* ordered Ge₀.₅Si₂.₅N₄ [No. 166], Sb_{Si} center (4-fold site), 1 in 20: DFT-PBE lattice constant a 5.602 Å, lattice constant c 13.87 Å, mean distance from the doped site to its 4 nearest neighbours 2.055 Å, change in volume per atom 2.829 %
* TiSnSe₄ [No. 156]: rVV10 lattice constant a 3.769 Å, lattice constant c 12.29 Å